Ba<sub>3</sub>Se<sub>2</sub>Sr<sub>3</sub>Te<sub>4</sub> (C2, monoclinic) by DFT-PBEsol => ΔE<sub>f</sub> -1.84 eV per atom